First-principles data

| compound | symmetry | case | functional | remark | result |
|---|---|---|---|---|---|
| InAlAsP | Pmm2 | on the lattice of InGaAsP | DFT-PBE | - | directionally averaged hole effective mass (harmonic mean) 0.159 mₑ |
| SnGeO2 | P4/nmm | +1.6% biaxial strain in the (001) plane, other dimensions held | rev-vdW-DF2 | doubtful | directionally averaged hole effective mass (harmonic mean) 0.946 mₑ |
| Li4AlTaO6 | Amm2 | -3% biaxial strain in the (100) plane | DFT-PBEsol | - | directionally averaged hole effective mass (harmonic mean) 1.843 mₑ; energy relative to the unstrained structure 9.192 meV per atom; mean in-plane stress (negative in compression) -4.500 GPa |
| Cs2GeCl6 | Fm-3m | - | DFT (r2SCAN) | doubtful | directionally averaged hole effective mass (harmonic mean) 2.089 mₑ |
| Sn4S5Se3 | Cm | - | DFT-PBEsol | - | directionally averaged hole effective mass (harmonic mean) 0.919 mₑ |
| GaAlAs2 | Cm | - | DFT-PBEsol | - | directionally averaged hole effective mass (harmonic mean) 0.155 mₑ |
| Sn2GeSiO8 | P2/m | - | revPBE+D3(BJ) | - | directionally averaged hole effective mass (harmonic mean) 1.561 mₑ; VRH shear modulus G 67.78 GPa; VRH Young's modulus 179.6 GPa |
| K2InGaSe4 | I-42m | - | DFT-PBEsol | - | directionally averaged hole effective mass (harmonic mean) 0.771 mₑ; VRH shear modulus G 14.64 GPa; VRH Young's modulus 36.68 GPa; stiffness matrix element C11 42.32 GPa; stiffness matrix element C12 13.15 GPa |
| Sc3InAl2N6 | Cm | - | DFT-PBEsol | doubtful | directionally averaged hole effective mass (harmonic mean) 1.677 mₑ |
| Tl4V2O7 | P-3m1 | +1% uniaxial strain along [1-100] | PW91 | - | directionally averaged hole effective mass (harmonic mean) 0.715 mₑ |
| InAlPSb | P3m1 | - | MS2 | - | directionally averaged hole effective mass (harmonic mean) 0.229 mₑ |
| ZrSiO4 | Fmmm | - | DFT-PBEsol | doubtful | directionally averaged hole effective mass (harmonic mean) 1.868 mₑ |
| Sc4InN5 | C2/m | -1% uniaxial strain along [010] | DFT-PBEsol | - | directionally averaged hole effective mass (harmonic mean) 0.497 mₑ; energy relative to the unstrained structure 1.349 meV per atom; axial stress under uniaxial loading (tensile positive) -3.816 GPa |
| Ga2AlN3 | P3m1 | at 16 GPa | DFT-PBEsol | - | directionally averaged hole effective mass (harmonic mean) 0.666 mₑ |
| La2TiGaO6 | R-3 | - | DFT-PBE | doubtful: the gap is so narrow that the bands may be inverted | directionally averaged hole effective mass (harmonic mean) 4.217 mₑ |
| TiSiC2 | R3m | +2% biaxial strain in the (0001) plane, other dimensions held | DFT (r2SCAN) | - | directionally averaged hole effective mass (harmonic mean) 1.364 mₑ; energy relative to the unstrained structure 13.10 meV per atom; mean in-plane stress (negative in compression) 8.560 GPa |
| Sc3BN4 | Pm | at 3 GPa | DFT (r2SCAN) | - | directionally averaged hole effective mass (harmonic mean) 0.973 mₑ |
| SiO2 | P6_222 | +1% biaxial strain in the (0001) plane | optB88-vdW | doubtful | directionally averaged hole effective mass (harmonic mean) 2.463 mₑ |
| Mg2Zn3O5 | R3m | - | DFT (r2SCAN) | - | directionally averaged hole effective mass (harmonic mean) 0.860 mₑ |
| YSc3InN5 | Cm | - | DFT-PBEsol | - | directionally averaged hole effective mass (harmonic mean) 0.525 mₑ |
| cubic perovskite PbTiO3 | - | - | DFT-PBE | - | directionally averaged hole effective mass (harmonic mean) 0.450 mₑ |
| CdSnSi2O6 | C2/c | +1.2% biaxial strain in the (001) plane | TPSS | - | directionally averaged hole effective mass (harmonic mean) 1.413 mₑ |
| ScInN2 | R-3m | - | TPSS | - | directionally averaged hole effective mass (harmonic mean) 0.412 mₑ |
| In3GaSe4 | P3m1 | - | r2SCAN+D3(BJ) | - | directionally averaged hole effective mass (harmonic mean) 0.196 mₑ |